Simulation summary

rhombohedral ScCo₂Ga₄ in R-3m, rhombohedral, constrained to the ScIr₂Ga₄ lattice by r2SCAN+rVV10 -> electronic density of states near the Fermi level (within about 0.2 eV) 0.595 states/eV per atom
orthorhombic MnNiSeS in Pmm2, orthorhombic, ε_[010] = +2%, uniaxial by r2SCAN+rVV10 -> electronic density of states near the Fermi level (within about 0.2 eV) 0.501 states/eV per atom, avg. Fermi velocity vF 3.297 10⁵ m/s, strain-induced change in total energy 2.864 meV/atom, uniaxial normal stress (compression negative) 2.774 GPa
tetragonal CaMgNiGa₂ in P4/mmm, tetragonal by hybrid DFT (HSE06) -> electronic density of states near the Fermi level (within about 0.2 eV) 0.342 states/eV per atom
tetragonal MoSi₂ in P4/mmm, tetragonal by HSEsol -> electronic density of states near the Fermi level (within about 0.2 eV) 0.247 states/eV per atom, avg. Fermi velocity vF 4.580 10⁵ m/s
cubic YLaAl₄ in F-43m, cubic by DFT-PBEsol -> electronic density of states near the Fermi level (within about 0.2 eV) 0.673 states/eV per atom, Hill shear modulus 52.03 GPa, Hill-averaged Young's modulus 127.2 GPa, c11 153.6 GPa, c12 37.80 GPa, c44 48.44 GPa
InB3P3As in Cm, +1% biaxial strain in the (001) plane, other dimensions held by GFN1-xTB (tight binding) -> electronic density of states near the Fermi level (within about 0.2 eV) 0.035 states/eV per atom
cubic Ir₇Sn in Fm-3m, cubic by vdW-DF-cx -> electronic density of states near the Fermi level (within about 0.2 eV) 0.830 states/eV per atom
orthorhombic Y₄PdPtAl₂ in Pmm2, orthorhombic by DFT (r2SCAN) -> electronic density of states near the Fermi level (within about 0.2 eV) 0.907 states/eV per atom
rhombohedral Cu₃Se₂ in R32, rhombohedral, constrained to the Pd₃Se₂ lattice by DFT-PBEsol -> electronic density of states near the Fermi level (within about 0.2 eV) 0.982 states/eV per atom, Hill shear modulus 7.21 GPa, Hill-averaged Young's modulus 20.30 GPa, c11 65.03 GPa, c12 25.82 GPa, c13 38.74 GPa
tetragonal TaAu₅ in P4/mmm, tetragonal by optB88-vdW -> electronic density of states near the Fermi level (within about 0.2 eV) 0.468 states/eV per atom
tetragonal La₂Ir₃NiP₄ in P-4m2, tetragonal, strained +3.6% in shear between [110] and [001] by DFT-PBEsol -> electronic density of states near the Fermi level (within about 0.2 eV) 0.570 states/eV per atom, strain-induced change in total energy 6.228 meV/atom, shear component of the stress tensor 3.341 GPa
rhombohedral Ni₂ZnSn₄ in R-3m, rhombohedral by HISS -> electronic density of states near the Fermi level (within about 0.2 eV) 0.292 states/eV per atom